Simulation summary

Q: What does LAK give for Ru<sub>6</sub>CoAu in Pm-3, cubic (remark: doubtful)?
A: The net magnetization is 1.45 μB/atom.

Q: What does r²SCAN give for Hf<sub>4</sub>BC<sub>3</sub> in Pm-3m, cubic (uniaxial strain ∥ [111]: +2.4%)?
A: The near-Fermi-level density of states (DOS, window half-width ≈ 0.2 eV) is 0.254 states/eV per atom and the uniaxial stress σ (positive in tension) is 9.087 GPa.